{"compound": "pristine Mo(110) compared to a-SiO2 with a surface OH density of 4.1 per nm²", "system": "initial uptake of TaCl5 after the inhibitor aniline (100 Pa; a layer with a one-molecule gap in each cell wherever it stays), precursor supplied at 10 Pa", "method": "transition-state theory on optB88-vdW//r2SCAN+rVV10 (no better than guessing on published processes)", "remark": "r2SCAN+rVV10 missed its lab check on sticking probabilities; first steps on ideal surfaces, not a film's selectivity; one patch of a glass that a learned potential made; the slab has a lower form; this approach missed its lab check on selectivity; uptake on Mo(110) may be too high", "log10[uptake rate on Mo(110) / uptake rate on SiO2] at 250 °C": 0.0, "log10[uptake rate on Mo(110) / uptake rate on SiO2] at 400 °C": 0.1, "log10[uptake rate on Mo(110) / uptake rate on SiO2] at 550 °C": 0.2}